[r2SCAN+rVV10 shifted to the HSE06 gap] BeBr2 (Ibam): real part of the refractive index for E ∥ a at 589 nm = 1.79, refractive index nb at 589 nm = 1.80, RI at 589 nm (along c) = 1.85